Simulation summary

r²SCAN predicts that monoclinic RhSrKO3 (#12) has an average QTAIM atomic volume of K of 18.9 Å^3, an average QTAIM atomic volume of Sr of 16.5 Å^3, an average QTAIM atomic volume of Rh of 16.9 Å^3 and an average QTAIM atomic volume of O of 14.6 Å^3. r²SCAN predicts that monoclinic VSrOSe2 (#12) has an average QTAIM atomic volume of Sr of 17.1 Å^3, an average QTAIM atomic volume of V of 9.8 Å^3, an average QTAIM atomic volume of O of 14.1 Å^3 and an average QTAIM atomic volume of Se of 28.3 Å^3. r²SCAN gives orthorhombic SnRu6Nb5 (#71) a mean Bader effective charge Q_B of Nb of 1.15 e, a mean Bader effective charge Q_B of Ru of -1.03 e and a mean Bader effective charge Q_B of Sn of 0.41 e. r²SCAN + SOC gives triclinic AsN2H6 (#2) a spin splitting of the valence band of 0.00 meV, a k-linear spin-splitting coefficient of the valence band of 0.00 eV Å, a spin splitting Δ_CB of 0.00 meV and a SOC-induced spin-splitting parameter α (conduction band) of 0.00 eV Å. r²SCAN predicts that cubic GaCuSr (#198) has a Sr 4d projected DOS at the Fermi level (states/eV per Sr atom) of 0.27, a Cu 3d projected DOS at the Fermi level (states/eV per Cu atom) of 0.046, a Ga 4s projected DOS at the Fermi level (states/eV per Ga atom) of 0.020 and a Ga 4p projected DOS at the Fermi level (states/eV per Ga atom) of 0.32. r²SCAN predicts that AgGaAl (C2/m) has a number of electrons in occupied 3p states per Al atom of 2.3 and an occupied Al 3p band center relative to the Fermi level of -4.18 eV. r²SCAN predicts that tetragonal GaCoHf4 (#97) has an electric field gradient V_zz at Hf of 14.9 ×10²¹ V/m², a η of the EFG at Hf of 0.54, a size of the Hf NMR quadrupolar coupling C_Q of 1210 MHz, a highest ν_NQR(Hf) of 252 MHz, an electric field gradient V_zz at Co of 2.25 ×10²¹ V/m² and a η of the EFG at Co of 0.00. r²SCAN predicts that KAg2AsO4 (I-42m) has a m_h* (ab plane) of 0.98 m0 and an effective mass of holes in the c direction of 2.5 m0. r²SCAN+U predicts that orthorhombic NiEu2RaO5 (#71) has an electron effective mass along b of 13 m0, an electron effective mass along [100] of 14 m0 and an effective mass of electrons along the crystallographic c axis of 15 m0. r²SCAN predicts that Ag4HgSi2S7 (Cc) has a slope of E_g versus pressure of 38.0 meV/GPa, a calculated volume deformation potential of the band gap a_V of -1.99 eV, a calculated rate of change of the minimum vertical gap with the natural logarithm of volume of -2.13 eV and a bulk modulus of 52.2 GPa. r²SCAN+rVV10 gives monoclinic InZnRbBr4 (#11) a number of electrons in occupied 4p states per Rb atom of 6.0, a centre of gravity of the occupied Rb 4p states with respect to the top of the valence band of -9.87 eV, a number of electrons in occupied 3d states per Zn atom of 10, a centre of gravity of the occupied Zn 3d states with respect to the top of the valence band of -6.02 eV, a number of electrons in occupied 5s states per In atom of 2.0 and a centre of gravity of the occupied In 5s states with respect to the top of the valence band of -2.02 eV. r²SCAN predicts that tetragonal Pt9PdHf2 (#123) has a number of electrons in occupied 5d states per Hf atom of 2.9, an occupied Hf 5d band center relative to the Fermi level of -3.92 eV, a number of electrons in occupied 4d states per Pd atom of 9.2, an occupied Pd 4d band center relative to the Fermi level of -2.44 eV, a number of electrons in occupied 5d states per Pt atom of 8.9 and an occupied Pt 5d band center relative to the Fermi level of -3.53 eV. r²SCAN predicts that orthorhombic Mo3VNb4 (#47) has an elastic constant C11 of 337 GPa, an elastic constant C12 of 130 GPa, an elastic constant C13 of 128 GPa, an elastic constant C22 of 283 GPa, an elastic constant C23 of 176 GPa and an elastic constant C33 of 275 GPa. r²SCAN shifted to the HSE06 gap predicts that monoclinic Gd2Si2O7 (#12) has a n at 589 nm along the indicatrix axis 4° from the crystallographic c axis of 1.72, a refractive index n_b at 589 nm of 1.77 and a refractive index nearly perpendicular to (100) at a wavelength of 589 nm of 1.78. r²SCAN predicts that tetragonal CuPd3Sr2As4 (#115) has an elastic constant C11 of 131 GPa, an elastic constant C12 of 59.0 GPa, an elastic constant C13 of 79.5 GPa, an elastic constant C33 of 136 GPa, an elastic constant C44 of 38.2 GPa and an elastic constant C66 of 23.9 GPa. r²SCAN+U predicts that monoclinic SnNi3Li4O8 (#12) has a total spin moment (SOC included) of 4.00 μB per formula unit. r²SCAN+rVV10 predicts that the 121Sb Mössbauer spectrum of rhombohedral Ba8Sb3AsBr4 (#166) has a chemical isomer shift of antimony with respect to InSb of 1.17 mm/s, a Sb Mössbauer quadrupole coupling constant e²qQ of -2.34 mm/s, an electric field gradient V_zz at Sb of 5.34 ×10²¹ V/m² and a η of the EFG at Sb of 0.24. r²SCAN+U gives Rb3Mn2F7 (I4/mmm) an atomic volume of 16.7 Å3/atom. r²SCAN shifted to the HSE06 gap gives tetragonal Al2Ba2NaH11 (#139) a long-wavelength limit of the optical refractive index n_∞ of 1.86, an ε_inf of 3.45, a refractive index at a wavelength of 589 nm of 1.92, a Δn (long-wavelength limit) of 0.041, a refractive-index anisotropy at 589 nm of 0.052 and a ν_d of 21. r²SCAN gives SmRh2Ge2 (I4/mmm) a CIE 1976 lightness of 74, an a* value of 3, a CIELAB b* of 5 and a metric chroma C*_ab of 6. r²SCAN gives orthorhombic NiLa2Si (#38) a CIE 1976 lightness of 79, an a* value of -1, a CIELAB b* of 6 and a metric chroma C*_ab of 7. r²SCAN+U gives orthorhombic MoHf2CeO8 (#65) an atomic volume of 13.1 Å3/atom. r²SCAN+rVV10 gives trigonal Ca2SrRb3Cl9 (#164) an average QTAIM atomic volume of Rb of 32.8 Å^3, an average QTAIM atomic volume of Sr of 17.5 Å^3, an average QTAIM atomic volume of Ca of 12.4 Å^3 and an average QTAIM atomic volume of Cl of 37.0 Å^3. r²SCAN+U predicts that monoclinic SrNi2(AsO4)2·2H2O (#12) has an electric field gradient V_zz at Sr of -5.40 ×10²¹ V/m², a η of the EFG at Sr of 0.09, a size of the Sr NMR quadrupolar coupling C_Q of 39.9 MHz, a highest ν_NQR(Sr) of 6.64 MHz, an electric field gradient V_zz at Ni of 2.36 ×10²¹ V/m² and a η of the EFG at Ni of 0.68. r²SCAN predicts that tetragonal Zn4Cu5 (#139) has an electric field gradient V_zz at Zn of 0.60 ×10²¹ V/m², a η of the EFG at Zn of 0.76, a size of the Zn NMR quadrupolar coupling C_Q of 1.77 MHz and a highest ν_NQR(Zn) of 0.487 MHz. r²SCAN gives cubic AlRh2Y (#225) a density of electronic states at ε_F of 0.18 per eV per atom. r²SCAN shifted to the HSE06 gap predicts that orthorhombic UPa3N7 (#63) has a long-wavelength limit of the optical refractive index n_∞ of 3.03, an ε_inf of 9.18, a refractive index at a wavelength of 589 nm of 3.31, a Δn (long-wavelength limit) of 0.014, a refractive-index anisotropy at 589 nm of 0.018 and an E_onset (direct absorption, α = 1/μm) of 2.73 eV. r²SCAN gives MnNi2Rh (P4/mmm) a site-projected magnetic moment of Mn of 3.57 Bohr magnetons, a site-projected magnetic moment of Ni of 0.72 Bohr magnetons and a site-projected magnetic moment of Rh of 0.46 Bohr magnetons. r²SCAN+U gives YCrO3 (R-3c) a convex hull distance ΔE_hull of 60 meV per atom and a calculated density of 5.74 g cm⁻³. In the lab, YCrO3 (perovskite, Pnma) shows a density of 5.746 g/cm³ (from unit-cell volume). r²SCAN+rVV10 predicts that monoclinic Rb2SiTe2Se (#12) has a m_e* of 0.89 m0. r²SCAN gives tetragonal CoLaGe3 (#107) an average QTAIM atomic volume of La of 21.0 Å^3, an average QTAIM atomic volume of Co of 14.3 Å^3 and an average QTAIM atomic volume of Ge of 19.2 Å^3. r²SCAN+rVV10 predicts that monoclinic C18H10S2 (#14) has a calculated smallest direct band-gap energy E_g,dir of 2.45 eV.